DFT results

crystal & symmetry & system & method & remark & result & expt. \\
\hline
B1 scandium nitride & - & +1.5% [001] uniaxial strain & DFT-PBEsol & - & lowest ω_opt(Γ) (< 0 if imaginary) 251.1 cm^-1 & - \\
TiWO4 & Cmmm & +1.6% [010] uniaxial strain & DFT-PBEsol & - & lattice constant a 6.637 angstrom; lattice parameter b 6.969 angstrom; cell parameter along the c axis 2.822 angstrom; theoretical density 7.525 g/cm³; average nearest-neighbor distance 1.981 angstrom; shortest W–neighbor distance in the first coordination shell 1.957 angstrom & - \\
h-boron nitride & - & (0001)-plane biaxial strain: +2% & GFN1-xTB (tight binding) & doubtful & hole effective mass (harmonic mean over directions) 1.297 m0 & - \\
Bi2TeO6 & R-3 & - & DFT-PBEsol & doubtful & hole effective mass (harmonic mean over directions) 5.234 m0 & - \\
SnC (tin carbide) & P6_3mc & +3% [1-100] uniaxial strain & DFT-PBEsol & - & mean strain normal to the load axis -0.605 % & - \\
NaNCO & R3m & - & DFT (r2SCAN) & - & lowest ω_opt(Γ) (< 0 if imaginary) 124.4 cm^-1; direction-averaged optical dielectric constant 2.139; directionally averaged long-wavelength refractive index 1.463; birefringence Δn (ne − no) 0.243 & refractive index 1.627 (F5_1 type, at 589 nm, along c) \\
Zn5PbSTe5 & P3m1 & - & DFT (r2SCAN) & - & hole effective mass (harmonic mean over directions) 0.347 m0 & - \\
PbAl2SrO6 & P4/mmm & at p = 8 GPa & PET-OMAD-S (machine-learned potential) & - & cell volume per atom 10 Å³ per atom & - \\
ScSbSe2Te & - & sheet & DFT-PBEsol & - & lowest ω_opt(Γ) (< 0 if imaginary) 53.77 cm^-1 & - \\
GeSiN2O & P2_1 & (100)-plane biaxial strain: +2.25% & DFT-PBEsol & doubtful & hole effective mass (harmonic mean over directions) 5.958 m0 & - \\
CoRu5NbTa & Pmm2 & - & DFT-PBE & - & formation enthalpy -0.2 eV per atom & - \\
Ga6InAlSb6As2 & Imm2 & uniaxial ε_[010] = -2.4%, ε⊥ = 0 & DFT (LDA) & - & computed band gap 0.0 eV & - \\
ScInLi2O4 & P-3m1 & - & DFT-PBEsol & - & effective mass of electrons 0.40 m0 & - \\
Fe2Te3 (iron(III) telluride) & P-31c & - & DFT-PBEsol & - & net magnetic moment μ 0.4 μ_B/atom & - \\
RbOH (rubidium hydroxide) & Cmcm & - & DFT (r2SCAN) & - & lattice constant a 4.160 angstrom; lattice parameter b 11.72 angstrom; cell parameter along the c axis 4.154 angstrom; theoretical density 3.361 g/cm³; average nearest-neighbor distance 1.554 angstrom; shortest Rb–neighbor distance in the first coordination shell 2.737 angstrom & density 3.203 g/cm³ (B33) \\
Ni3FeSi4 & R3 & - & DFT-PBE & - & density of states within about 0.2 eV of the Fermi energy 0.384 states/eV per atom & - \\